DFT results

- AuInSn (P4_2/mmc, #131): DFT-PBEsol ρ × λ parallel to the c axis 13.77 10⁻¹⁶ Ω m²
- BaPt3P (P4mm, #99): DFT-r2SCAN ρ × λ parallel to the c axis 13.30 10⁻¹⁶ Ω m²
- LaAu2Cd2 (I4/mmm), on the lattice of LaAu2Ag2: DFT-r2SCAN ρ × λ parallel to the c axis 15.23 10⁻¹⁶ Ω m²
- Sc2Ga (I4/mmm, #139): DFT-r2SCAN (remark: doubtful) ρ × λ parallel to the c axis 25.15 10⁻¹⁶ Ω m²
- Sr3ZnIn2 (P4/mmm, #123), in the unit cell of Sr3MgIn2: DFT-PBEsol ρ × λ parallel to the c axis 16.38 10⁻¹⁶ Ω m²
- AgSc4Zr (P4/mmm), on the lattice of MgSc4Zr: DFT-r2SCAN ρ × λ parallel to the c axis 22.30 10⁻¹⁶ Ω m²
- Cd2PtAg (P4/mmm, #123), in the unit cell of Mg2PtAg: DFT-PBEsol ρ × λ parallel to the c axis 8.775 10⁻¹⁶ Ω m²
- Zr4Al (I4/m, #87): DFT-r2SCAN ρ × λ parallel to the c axis 10.79 10⁻¹⁶ Ω m²
- SrRuGa (P4/nmm, #129): DFT-r2SCAN ρ × λ parallel to the c axis 36.93 10⁻¹⁶ Ω m²
- TiRuCoP2 (I-4m2), on the lattice of ScRuCoP2: DFT-r2SCAN ρ × λ parallel to the c axis 9.136 10⁻¹⁶ Ω m²
- La2GaSi2Ge (P-6m2, #187), in the unit cell of La2GaAl2Ge: DFT-r2SCAN ρ × λ parallel to the c axis 20.25 10⁻¹⁶ Ω m²
- Y3N2 (P-3m1, #164): DFT-PBEsol ρ × λ parallel to the c axis 121.3 10⁻¹⁶ Ω m²
- HfNiSn (hafnium nickel stannide) (P6_3/mmc, #194): DFT-r2SCAN ρ × λ parallel to the c axis 4.245 10⁻¹⁶ Ω m²
- SrMgGa2 (R3m, #160): DFT-r2SCAN ρ × λ parallel to the c axis 15.41 10⁻¹⁶ Ω m²
- BaAu3Ga (I4mm, #107): DFT-r2SCAN ρ × λ parallel to the c axis 26.73 10⁻¹⁶ Ω m²
- CaCu2Sn (R-3m, #166), in the unit cell of CaPd2Sn: DFT-r2SCAN ρ × λ parallel to the c axis 62.80 10⁻¹⁶ Ω m²